First-principles data

A neutral V_{Sb} center (site 5 of 8) in Al1 Ga1 In2 Sb4 (Pm) (32-atom cell, from the pure elements) was studied in DFT (LDA) (remark: doubtful: it includes the strain energy of another functional's geometry), where its ΔEf equals 2.38 eV.
Within PBEsol+D3(BJ), a neutral P_{i} center in Al7 As5 P2 (I-4m2) (70-atom cell, from the pure elements) (remark: doubtful: it includes the strain energy of another functional's geometry) is found to have a ΔEf of 2.48 eV.
Within DFT (PBEsol), a neutral V_{Sr} center in a sheet of Cl2 O4 Sr1 (28-atom cell, from the pure elements) is found to have a ΔEf of 8.01 eV.
Within OFR2, a neutral Al_{Ni} center in Al3 La1 Ni2 (P6/mmm) (54-atom cell, from the pure elements) (remark: doubtful: it includes the strain energy of another functional's geometry) is found to have a ΔEf of 0.34 eV.
A neutral V_{Zn} center in Ga1 Mg6 Zn1 (Amm2) (32-atom cell, from the pure elements) was studied in DFT (PBEsol), where its ΔEf equals 0.82 eV.
Within rev-vdW-DF2, a neutral V_{Sc} center (site 3 of 3) in Ni4 Pt1 Sc5 (P4/mmm) (40-atom cell, from the pure elements) (remark: doubtful: it includes the strain energy of another functional's geometry) is found to have a ΔEf of 2.96 eV.
A neutral Ru vacancy (5-fold site) in Zr2Ru12Si7 (P-6) (42-atom cell, from the pure elements) was studied in DFT (r2SCAN), where its ΔEf equals 1.73 eV.
A neutral Te_{Cu} center in Co2 Cu1 Te4 (I41/amd) (28-atom cell, from the pure elements) was studied in r2SCAN+rVV10, where its ΔEf equals 2.86 eV.
A neutral v_{Li} center (next to 4 Li, 4 N and 2 V) in Li7VN4 (lithium nitridovanadate) (P42/nmc) (48-atom cell, from the pure elements) was studied in r2SCAN+D3(BJ)-ATM (remark: doubtful: it includes the strain energy of another functional's geometry), where its ΔEf equals 2.58 eV.
Within DFT (r2SCAN), a neutral In-on-Y antisite in YSc2InN4 (P2/m) (32-atom cell, from the pure elements) is found to have a ΔEf of 4.07 eV.
A neutral C_{i} center in Ag1 Cu1 Zr1 (P-6m2) (36-atom cell, from the pure elements) was studied in DFT (r2SCAN), where its ΔEf equals 1.11 eV.
A neutral Cd vacancy in CdSiAs2 (P-4m2) (32-atom cell, from the pure elements) was studied in optB86b-vdW (remark: doubtful: it includes the strain energy of another functional's geometry), where its ΔEf equals 0.27 eV.